First-principles data

* calciotantite (CaTa4O11): r2SCAN meta-GGA Frohlich mass (hole) 3.2 m_e, Frohlich mass (electron) 5.6 m_e
* chalcopyrite MgSiP2: r2SCAN meta-GGA Frohlich mass (hole) 0.45 m_e, Frohlich mass (electron) 0.36 m_e
* ilmenite-type ZnGeO3 (space group R-3): r2SCAN meta-GGA Frohlich mass (hole) 2.9 m_e, Frohlich mass (electron) 0.26 m_e
* MgInF5 (space group C2/c): r2SCAN meta-GGA Frohlich mass (hole) 4.6 m_e, Frohlich mass (electron) 0.58 m_e